Simulation summary

InN (P63mc) with Si on 1.39% of the In sites (4.5×10²⁰ cm⁻³), periodic array of neutral dopants, at the undoped r2SCAN lattice, no spin-orbit coupling / TASK on r2SCAN geometries (remark: not checked against measurements) / EF − E_CBM 1.164 eV
cubic BN (F-43m) doped with S on 1.56% of the N sites (1.3×10²¹ cm⁻³), periodically doped with neutral impurities, r2SCAN cell parameters from before doping, excluding SOC / r2SCAN (remark: not checked against measurements) / Fermi energy referenced to the CBM (RBA, dopant-free host, same electron density) 0.480 eV / Fermi-level density of states N(EF) for the same number of electrons in rigid host bands 4.4e+21 per eV per cm³